1. Ca4Sb2S in I-42d, neutral Ca vacancy, 28-atom cell: DD-RSH-CAM maximum local spin moment 0.094 μB
2. A15 Mo3Si: HSE06 hybrid DFT average DOS within approximately ±0.4 eV of the Fermi level 0.388 states/eV per atom
3. tetragonal Ti5In4 in I4/mmm: r2SCAN meta-GGA calculated E_gap 0.00 eV
4. trigonal SbSe2 in P-3m1, 2D slab, 5 monolayers: rev-vdW-DF2 electron work function 5.57 eV